Compound & Symmetry & Case & Theory & Remark & Defect formation energy [eV] \\
\hline
tetragonal Sc9ZrAl2 & P4/mmm & neutral aluminum-on-scandium antisite defect (AlSc) (site 3 of 4), 24-site supercell, all Δμ = 0 relative to the elemental phases & PBEsol & - & -0.50 \\
trigonal Ti3W3Al2C4 & P3m1 & neutral missing carbon atom (VC) (site 4 of 4), 48-site supercell, all Δμ = 0 relative to the elemental phases & r2SCAN+SOC & doubtful: it includes the strain energy of another functional's geometry & 2.38 \\
monoclinic In2GaP2As & Pm & neutral missing phosphorus atom (VP) (site 4 of 4), 24-site supercell, all Δμ = 0 relative to the elemental phases & SevenNet-l3i5 (machine-learned potential) & - & 2.25 \\
orthorhombic V3Ni4Si4 & Immm & neutral missing nickel atom (Va_{Ni}), 33-site supercell, all Δμ = 0 relative to the elemental phases & PBEsol & - & 1.41 \\